Calculated properties

| Formula | System | Functional | Remark | Lower bound on the base-10 logarithm of the uptake rate on Ru(0001) relative to HfO2 at 150 °C | Lower bound on the base-10 logarithm of the uptake rate on Ru(0001) relative to HfO2 at 250 °C | Upper end of the range of log10(rate on Ru(0001) / rate on HfO2) for uptake at 150 °C | Upper end of the range of log10(rate on Ru(0001) / rate on HfO2) for uptake at 250 °C |
|---|---|---|---|---|---|---|---|
| bare Ru(0001) versus amorphous HfO2 with 6.7 OH per nm² | initial uptake of bis(ethylcyclopentadienyl)ruthenium after the inhibitor 3-hexyne (100 Pa; a layer with a one-molecule gap in each cell wherever it stays), precursor at 10 Pa | transition-state theory on optB88-vdW//r2SCAN+rVV10 (no better than guessing on published processes) | r2SCAN+rVV10 missed its lab check on sticking probabilities; first steps on ideal surfaces, not a film's selectivity; one patch of a glass that a learned potential made; the limits are for a further step that takes 1 s or no time; this approach missed its lab check on selectivity; uptake on Ru(0001) is rough | -5.5 | -5.5 | 7.4 | 5.2 |